compound, symmetry, system, method, remark, result
hexagonal potassium bismuthide, P6₃/mmc, "(0001) facet, 16.3 Å film", MS1, -, ionization energy 2.4 eV
CaAg₂SnS₄, I-42m, "(100) facet, 15.3 Å film", vdW-DF2, doubtful: it includes the strain energy of another functional's geometry, surface energy 0.7 J/m²
HfTiGe₂O₈, Imm2, -, SevenNet-0 (machine-learned potential), -, formation energy -2.4 eV per atom
Zr₂Ta₃Ge₄, P2₁/c, "(010) facet, 13.9 Å film", optB86b-vdW, -, density of states within about 0.2 eV of the Fermi level 0.490 states/eV per atom